manganese platinum oxide (MnPtO4) [P21/c]
functional: r²SCAN+U
E_f: -1.3 eV/atom

calcium iridium germanide (Ca3Ir4Ge4) [I-43m]
functional: r²SCAN
E_f: -0.7 eV/atom

indium uranium fluoride (InUF6) [Fm-3m]
functional: r²SCAN+U
E_f: -3.3 eV/atom

TaNi6In [P4/mmm]
functional: r²SCAN
E_f: -0.2 eV/atom

La4PdGe2 [I-42d]
functional: r²SCAN
E_f: -0.8 eV/atom

potassium scandium uranium selenide (KScUSe5) [Cmcm]
functional: r²SCAN+rVV10
E_f: -1.6 eV/atom

Zr-Ag-Al compound Zr2AgAl2 [P4/mbm]
functional: r²SCAN
E_f: -0.4 eV/atom

Eu3TaAs3O [Pnma]
functional: r²SCAN+rVV10
E_f: -1.7 eV/atom

Mg-Bi compound MgBi2 [C2/m]
functional: r²SCAN+rVV10
E_f: 0.0 eV/atom

La3Ni3Al [Cmcm]
functional: r²SCAN
E_f: -0.4 eV/atom

PrP5O14 [P21/c]
functional: r²SCAN
E_f: -2.5 eV/atom

calcium molybdenum fluoride (Ca2MoF8) [C2/m]
functional: r²SCAN+U
E_f: -3.5 eV/atom

Y2PtAg [Fm-3m]
functional: r²SCAN
E_f: -0.8 eV/atom

bismuth tin sulfide (Bi2Sn3S6) [C2/m]
functional: r²SCAN+rVV10
E_f: -0.4 eV/atom

Ti2NbIn2 [C2/m]
functional: r²SCAN
E_f: -0.1 eV/atom

Cu5Au2Ga2 [P-1]
functional: r²SCAN
E_f: 0.0 eV/atom

indium vanadium fluoride (InVF6) [Fm-3m]
functional: r²SCAN+U
E_f: -3.0 eV/atom

Zr-Ga compound Zr5Ga6 [Cmmm]
functional: r²SCAN
E_f: -0.7 eV/atom

Ca-Pd-Zn compound Ca3Pd3Zn2 [Cmcm]
functional: r²SCAN
E_f: -0.6 eV/atom

silver chromium sulfide (AgCr5S8) [P21/m]
functional: r²SCAN
E_f: -0.9 eV/atom

La-Rh-Ir-Sn compound La2Rh3IrSn4 [P-4m2]
functional: r²SCAN
E_f: -0.8 eV/atom

Ba-Sc-Bi compound Ba3ScBi3 [Cmce]
functional: r²SCAN+rVV10
E_f: -1.1 eV/atom

AgSeCl4 [C2/c]
functional: r²SCAN+rVV10
E_f: -0.5 eV/atom

rubidium lead mercury oxide (Rb2PbHgO4) [C2]
functional: r²SCAN
E_f: -1.1 eV/atom